## [LaBr(H₂O)₇]2+ in water, SAPR-8, S = 0
B3LYP-D4/C-PCM with no outer waters results
bond length from La to Br: 3.122 Å
shortest bond length from La to water: 2.612 Å
longest bond length from La to water: 2.642 Å